First-principles data

DFT-r2SCAN run on ScZnGaO4 in R3m, N substituting for O (next to 3 Sc and 1 Zn), sublattice concentration 1/16 finished: lattice constant a = 3.282 Å, cell length c = 25.71 Å, ⟨dNN⟩ (dopant site, 4-fold coordination) = 2.136 Å, volume change per atom = 0.613 %
DFT-r2SCAN run on Ti5CN4 in I4/mmm finished: lattice constant a = 3.004 Å, cell length c = 21.27 Å, mass per unit volume = 5.318 g cm⁻³, mean distance to the closest neighbouring atom = 2.118 Å, minimum interatomic distance = 2.116 Å
DFT-PBEsol run on MoRu3Si2, (110) film, about 8 Å thick (on the ordered crystal's own axes) finished: lattice constant a = 4.052 Å, unit cell dimension b = 9.467 Å, mean distance to the closest neighbouring atom = 2.474 Å, geometric thickness (center to center of the outermost atoms) = 6.317 Å
DFT-r2SCAN run on Nb2Te in C2/m, S substituting for Te (site 2 of 2), sublattice concentration 1/12 finished: lattice constant a = 14.61 Å, unit cell dimension b = 3.545 Å, cell length c = 9.586 Å, ⟨dNN⟩ (dopant site, 6-fold coordination) = 2.644 Å, volume change per atom = -1.146 %